DFT results

Task: estimate the r²SCAN result for a freestanding nanowire (growth direction [110], diameter 0.6 nm) of cubic TaC in Fm-3m, no. 225 (8-atom Ta4C4 repeat unit) (remark: not checked against measurements; magnetic here, unlike the bulk, perhaps spuriously).
Answer: per-atom excess energy E_exc vs. bulk (0 K) 1.507 eV atom⁻¹ and excess energy per unit nominal surface area at 0 K 3.25 J m⁻²

Q: What does r²SCAN give for the P-4m2 phase of GaAlAs2 with tellurium substituted for 3.12% of its arsenic atoms (6.8×10²⁰ dopants per cm³) (periodically doped ordered alloy, neutral impurities, r2SCAN cell parameters from before doping) (remark: the same calculation in HSE06 missed its lab check)?
A: The change in optical m* on switching on spin-orbit coupling for the pristine host in the rigid-band approximation (RBA) at the same n-type carrier density is 0.0 %.

Q: What does HSE06 give for a complex of oxygen-site carbon and hafnium-site strontium in monoclinic HfO2 in P21/c, no. 14 (S = 1/2 center of charge -1 and roughly C1 symmetry, on the O site coordinated by 3 Hf at 2.08 Å on average)?
A: The integrated spin density summed over all C sites is 0.72 electrons, the integrated spin density summed over all Hf sites is 0.07 electrons, the integrated spin density summed over all O sites is 0.21 electrons and the integrated spin density summed over all Sr sites is 0.00 electrons.

Q: What does PBE0-D3(BJ)/SMD//B3LYP-D4 give for the aqueous cleavage of the Ge-O bond of Ge(GeH3)(OH)2-OGeH3 (a cluster model of germanium's native oxide) by HF with H3O⁺ (associative mechanism, not the lowest pathway located, 3 additional explicit waters, preformed etchant complex at 1 mol/L) (remark: this method missed its lab check)?
A: The ΔG‡ at 25 °C (maximum rise in G from the reactants or any prior minimum) is 25.4 kJ/mol.

Q: What does r²SCAN+rVV10 give for an F atom (bonded to Si of the surface) of adsorbed atomic F on amorphous SiO2 with 4.1 Si-CH3 groups/nm² (coverage = 0.69/nm2) (remark: one small patch, and a learned potential made the glass; at best metastable, as a reacted form is lower)?
A: The F(adsorbate)-Si(surface) bond distance is 1.60 Å and the height above the topmost non-hydrogen atom of the adsorbate-free surface is -2.3 Å.

Q: What does RPBE on rescaled r²SCAN geometries give for helium hopping between interstitial positions in tetragonal WSi2 in I4/mmm, no. 139 (remark: not checked against measurements)?
A: The migration barrier for 3D diffusion without ZPE correction is 1.39 eV and the 3D diffusion barrier with r2SCAN zero-point correction is 1.37 eV.

Task: estimate the rev-vdW-DF2 result for adsorbed MoOCl4 on Si-terminated Mo3Si(110) carrying 5.2 pre-adsorbed I per nm² (1.35 nm² surface supercell) (remark: this method missed its lab check on clean surfaces; it binds differently on the clean surface).
Answer: shift in adsorption energy vs. the clean surface (positive if weaker) 1.22 eV

Task: estimate the r²SCAN+rVV10 result for the band of the twist of SiH2 bonded to N and O (one mode per cell) at the reacting site before the step O-SiH2(NEt2)* + H2O → O-SiH2(OH)* + HNEt2 (earlier: SiH2(NEt2)2 binds at O-H and loses NEt2 as HNEt2) on amorphous InGaZnO4 with 6.9 OH/nm² (1.2 nm² supercell) (remark: not checked against measurements; one small patch, and a learned potential made the glass).
Answer: IR intensity per cell from the dynamic dipole normal to the surface 0.8 km/mol

Q: What does r²SCAN give for an O atom (bonded to 3 In and 1 Zn; 2.53 Å from the defect) at an O vacancy holding one H (charge +1; as H on metal; the missing O was bonded to 4 In; nearest metals In at 2.1 Å, In at 2.3 Å, In at 2.3 Å, In at 2.5 Å and In at 3.1 Å) in amorphous indium gallium zinc oxide with an atomic ratio of In:Ga:Zn = 3:1:1 (remark: such values missed their lab check; a learned potential made the glass; the sign means little, as η is near 1)?
A: The ¹⁷O quadrupolar coupling constant C_Q is -1.46 MHz and the asymmetry parameter η of the electric field gradient tensor is 0.98.

Q: What does ωB97M-V/SMD//B3LYP-D4 give for transition state 1 of F⁻-driven Si-N bond cleavage in Si(NH2)3-NH2 (cluster model of Si3N4) in water (2 further explicit waters, etchant at 1 mol/L, associative path; at this point: Si-F forms)?
A: The Si-N Wiberg bond order (bond to the leaving group) is 0.78, the intrinsic atomic orbital (IAO) charge on the Si center is 1.72 e, the charge of the departing N atom in the intrinsic atomic orbital basis is -1.05 e and the WBI of the forming Si–F bond is 0.18.

Q: What does RPBE on r²SCAN+rVV10 geometries give for a polar Pca2_1 ZrO2(001) slab between two RuAl(110) electrodes held at the same potential (8 cation layers, mismatch taken up by straining the CsCl-type RuAl, abrupt interfaces, no domain walls, P = 0 taken at cubic fluorite) (remark: the same calculation in r2SCAN+rVV10 missed its lab check; includes any change in the interface's bonding)?
A: The electron barrier with polarization pointing away from the electrode minus that with it pointing toward the electrode is -0.40 eV.

Q: What does r²SCAN give for a calcium interstitial defect in α-quartz GeO2 (minimum-energy geometry along the jump path) (remark: not checked against measurements)?
A: The lowest diagonal component of the elastic dipole tensor in its principal axes, for charge state +2 and a Fermi level at the valence band edge (positive if it swells the crystal) is -0.7 eV, the second-largest principal value of the elastic dipole tensor Pij at q = +2 with the Fermi level at the valence band edge (positive sign for expansion) is 4.3 eV and the elastic dipole tensor, max. principal value (q = +2, EF at VBM, > 0 for expansion) is 10.0 eV.

Task: estimate the HSE06 + transition-state theory with a kT/h prefactor result for a Si dangling bond (backed by three Si, a centre of the Pb family) near the interface of Si(001)/SiO2 interface, model 3 (0.9 Å into the Si from interface 1, total charge 0, reaction: Si-H + HF → Si-F + H2) (remark: one path at one site in one model; not checked against measurements).
Answer: log10 kf (kf in s⁻¹, ZPE-corrected) at 125 °C -6.1 and log10 kf (kf in s⁻¹, ZPE-corrected) at 400 °C 1.9

Task: estimate the LAK on r²SCAN geometries result for an In atom (bonded to 6 O; 2.70 Å from the defect) at interstitial H (charge +1; as a hydroxyl; nearest metals In at 2.4 Å, Zn at 2.4 Å, In at 2.7 Å, Zn at 2.7 Å and In at 2.7 Å) in amorphous oxide of In and Zn in the atomic ratio 1:1 (remark: such values missed their lab check, which had only other elements; a learned potential made the glass).
Answer: nuclear quadrupole interaction constant C_Q(¹¹⁵In) -131 MHz

Task: estimate the r²SCAN+rVV10 result for a surface Si atom (bonded to 4 Ni and Si, and to Cl and W of the adsorbate; 0.1 Å above the adsorbate-free surface's top heavy atom) beside intact adsorbed WCl5 on NiSi(010) (clean surface, Pnma indexing, b = shortest axis) (coverage = 0.89/nm2) (remark: the thin slab distorts; the surface is metastable, as it has a lower form; at best metastable, as a reacted form is lower).
Answer: shortest Si-Ni bond distance 2.29 Å, length of the longest silicon–nickel bond 2.41 Å, d(Si–Si) 2.44 Å, Si–Cl bond length to the adsorbate 2.22 Å and Si–W bond length to the adsorbate 2.79 Å

Task: estimate the optB88-vdW//rev-vdW-DF2 result for the reaction (CH3)2NNH2* → N(CH3)2* + NH2* on Ir(111) precovered with 2.5 Me-amd per nm² (1.61 nm² cell, Me-amd: N,N'-dimethylacetamidinate) (remark: the same calculation in rev-vdW-DF2 missed its lab check on clean surfaces' barriers; the clean surface's cell may differ in width).
Answer: transition-state energy relative to that on the clean surface, both referenced to the gas phase 0.76 eV